Calculated properties

MACE-MPA-0 (machine-learned potential) run on HfTiNbSn (space group P4mm) finished: formation energy = -0.27 eV/atom
rev-vdW-DF2 run on LaAu2Zn3 (space group P6/mmm) (remark: doubtful: it includes the strain energy of another functional's geometry) finished: formation energy = -0.51 eV/atom
DFT (LDA) run on SiAsH (space group R3m) finished: formation energy = -0.03 eV/atom
r²SCAN+D3(BJ) run on Ge2S3Se (space group Cm) finished: formation energy = -0.39 eV/atom
DFT-HSE06 run on BaMg2AuZn (space group I4mm) (remark: doubtful: it includes the strain energy of another functional's geometry) finished: formation energy = -0.37 eV/atom
PBEsol+D3(BJ) run on cubic CdO2 (space group Pa-3) finished: formation energy = -0.79 eV/atom
DFT-PBEsol run on hexagonal YSi2 finished: formation energy = -0.62 eV/atom
DFT-HSE06 run on NbNiAs (space group P-62m) (remark: doubtful: it includes the strain energy of another functional's geometry) finished: formation energy = -0.61 eV/atom
DFT-r2SCAN run on Co4GaSn3 (space group Pmmm) finished: formation energy = 0.17 eV/atom
DFT-PBEsol run on Cs5AuO2Se (space group P4/mmm) finished: formation energy = -1.06 eV/atom
DFT-PBEsol run on Ga4AlSb3As2 (space group Imm2) finished: formation energy = -0.18 eV/atom
DFT-r2SCAN run on Sn2TaNbO7 (space group Cm) finished: formation energy = -2.32 eV/atom
MACE-MPA-0+D3(BJ) (machine-learned potential) run on Sb2OS2 (space group Cmc2_1) finished: formation energy = -0.72 eV/atom
DFT-r2SCAN run on Hg5SSe4 (space group I4/mmm) finished: formation energy = -0.09 eV/atom
DFT-HSE06 run on Ba2Ga3Si3In2 (space group C2) (remark: doubtful: it includes the strain energy of another functional's geometry) finished: formation energy = -0.24 eV/atom
DFT-PBEsol run on Hf2WSi6 (space group C222) finished: formation energy = -0.54 eV/atom
PET-MAD-S 1.6 (machine-learned potential) run on TaVPd2Si4 (space group P4/mmm) finished: formation energy = -0.31 eV/atom
DFT-HSE06 run on Zn3HgS2Se2 (space group C2) finished: formation energy = -0.75 eV/atom
PET-MAD-S 1.6 (machine-learned potential) run on ZrV3In2C2 (space group P3m1) finished: formation energy = -0.51 eV/atom
DFT-r2SCAN run on Ti2SO2 (space group C2) finished: formation energy = -2.44 eV/atom
DFT-PBEsol run on Sc3LuO6 (space group P3m1) finished: formation energy = -3.52 eV/atom
optB88-vdW run on Hf2TiS6 (space group C2/m) (remark: doubtful: it includes the strain energy of another functional's geometry) finished: formation energy = -1.69 eV/atom
r²SCAN+D3(BJ) run on MgY2O4 (space group Cmcm) finished: formation energy = -3.40 eV/atom
r²SCAN+SOC run on InGaAl3Sb5 (space group Imm2) finished: formation energy = -0.25 eV/atom